Compound, Symmetry, System, Method, Remark, Sr 3d XPS chemical shift vs. Sr on the Zr site (q = -2) [eV], "Initial-state term of ΔEB(Sr 3d) (reference: Sr on the Zr site, defect charge -2) [eV]", Core-hole screening contribution to the Sr 3d binding-energy shift with respect to substitutional Sr_Zr with charge -2 [eV]
monoclinic ZrO₂, P2₁/c, "Ta(Zr)–Sr(Zr) center, charge -1, atom: Sr with 7 O at 2.29 to 2.47 Å, part of the defect", r²SCAN ΔSCF, "such values missed their lab check, which had only other elements", 0.27, 0.27, 0.00